With HSE06@PBE, we obtain for Al₃AsSb₂ (Imm2) (+2.4% biaxial strain in the (001) plane) a calculated E_gap of 1.5 eV. Calculations on rock-salt erbium antimonide (-2% biaxial strain in the (111) plane) with RPBE yield a magnetic moment of 1.4 μB per atom.